Task: estimate the DFT (r2SCAN) result for Sc₂Pd₃Au₄ (C2/m).
Answer: ⟨d_NN⟩ (Sc site, 12-fold coordination) 2.880 angstrom